Sn2GeSi6C in Cm by DFT (PBEsol) => density of states within about 0.4 eV of the Fermi level 0.098 states/eV per atom, highest zone-centre vibration of the computed cell 563.6 cm⁻¹, energy of mixing from Ge3Si6C and Sn3Si6C in the Cm structure 44.09 meV/atom
TiV5 in P2/m by r²SCAN+SOC => density of states within about 0.4 eV of the Fermi level 1.575 states/eV per atom
Ti4MoS5Se5 in P3m1 by hybrid DFT (HSE06) => density of states within about 0.4 eV of the Fermi level 0.221 states/eV per atom
Ti6HfSiC4 in P-6m2, on the lattice of Ti6AlSiC4 by DFT (LDA) => density of states within about 0.4 eV of the Fermi level 0.422 states/eV per atom
CaMgRh2N2 in Fmmm by TPSS => density of states within about 0.4 eV of the Fermi level 0.409 states/eV per atom
LaCo2Ge2 in I4/mmm by DFT (PBEsol) => density of states within about 0.4 eV of the Fermi level 0.865 states/eV per atom, highest zone-centre vibration of the computed cell 288.0 cm⁻¹
Ti2TaNbCu8 in C2/m by DFT (PBEsol) (remark: doubtful: it relaxed to a cell whose proportions differ from the given one's by over 8%) => density of states within about 0.4 eV of the Fermi level 0.442 states/eV per atom, shear modulus (Hill average) 81.47 GPa, Young's modulus (Hill average) 211.5 GPa, highest zone-centre vibration of the computed cell 310.1 cm⁻¹, energy of mixing from TiNbCu4 and TiTaCu4 in the Immm structure 0.158 meV/atom, Poisson's ratio (Hill average) 0.298
BaSrAu4Ag2Zn4 in C2/m by BEEF-vdW => density of states within about 0.4 eV of the Fermi level 0.376 states/eV per atom
Ni3PdAg in C2/c by r²SCAN+rVV10 => density of states within about 0.4 eV of the Fermi level 0.910 states/eV per atom, spin polarisation near the Fermi level -67.85 %, largest spin moment on one atom 0.842 μB
WC-type WN by DFT (r2SCAN) => density of states within about 0.4 eV of the Fermi level 0.500 states/eV per atom, shear modulus (Hill average) 173.1 GPa, Young's modulus (Hill average) 453.9 GPa, elastic constant C11 675.5 GPa, elastic constant C12 199.7 GPa, elastic constant C13 287.0 GPa [measured: WN (phase not stated): Young's modulus 390 GPa (single crystal)]
Hf2TaZr3N6 in R32 by DFT (r2SCAN) => density of states within about 0.4 eV of the Fermi level 0.291 states/eV per atom
SrZn2Pd3 in P6/mmm by AM05 => density of states within about 0.4 eV of the Fermi level 0.309 states/eV per atom, highest zone-centre vibration of the computed cell 236.3 cm⁻¹
LaAu2ZnCd in F222 by DFT (PBEsol) => density of states within about 0.4 eV of the Fermi level 0.506 states/eV per atom, highest zone-centre vibration of the computed cell 170.0 cm⁻¹, energy of mixing from LaAu2Zn2 and LaAu2Cd2 in the I4/mmm structure 18.29 meV/atom
Zr3PdAu5Al3 in Imm2 by DFT (r2SCAN) => density of states within about 0.4 eV of the Fermi level 0.302 states/eV per atom
PdNiTe4 in P2/m by r²SCAN+D3(BJ) => density of states within about 0.4 eV of the Fermi level 0.496 states/eV per atom, highest zone-centre vibration of the computed cell 220.8 cm⁻¹
Ta5Co in P2/m by hybrid DFT (HSE06) => density of states within about 0.4 eV of the Fermi level 0.603 states/eV per atom, spin polarisation near the Fermi level -1.23 %, largest spin moment on one atom 1.828 μB
SnZr3STe7 in P3m1 by SCAN+rVV10 => density of states within about 0.4 eV of the Fermi level 0.281 states/eV per atom
HfMnCu3Zn in R3m by DFT (PBEsol) (remark: not the ground state) => density of states within about 0.4 eV of the Fermi level 0.766 states/eV per atom, spin polarisation near the Fermi level -43.78 %, shear modulus (Hill average) 59.64 GPa, Young's modulus (Hill average) 157.4 GPa, highest zone-centre vibration of the computed cell 364.0 cm⁻¹, largest spin moment on one atom 2.553 μB
In4Cu4BiSb3 in P-43m by revTPSS (remark: doubtful) => density of states within about 0.4 eV of the Fermi level 0.485 states/eV per atom
CaAuAgGe2 in F222 by vdW-DF2 => density of states within about 0.4 eV of the Fermi level 0.376 states/eV per atom
ordered Ge0.5Si4.5C in Pmm2, +2.4% uniaxial strain along [100] by revTPSS => density of states within about 0.4 eV of the Fermi level 0.058 states/eV per atom
LaPt2Cu in Cmmm by DFT (r2SCAN) => density of states within about 0.4 eV of the Fermi level 0.236 states/eV per atom, highest zone-centre vibration of the computed cell 170.0 cm⁻¹
Mo3PdSe8 in R-3 by PBEsol+SOC => density of states within about 0.4 eV of the Fermi level 0.606 states/eV per atom, largest spin moment on one atom 1.101 μB, largest orbital moment on one atom, in size 0.010 μB
ordered Mg0.5Zn0.5Te in P-31m by r²SCAN+SOC => density of states within about 0.4 eV of the Fermi level 0.149 states/eV per atom